Computed values

[PBE] Pb2Ge2Se2TeS (#6): effective mass of electrons = 0.36 m₀
[PBE] Al5P2As3 (#160), +1% biaxial strain in the (0001) plane: effective mass of electrons = 0.34 m₀
[PBEsol] chromium oxybromide, 2D sheet, on the lattice of CrOCl: effective mass of electrons = 0.87 m₀
[PBE+D3(BJ)] AlGa2PAs2 (#6) (remark: doubtful): effective mass of electrons = 0.17 m₀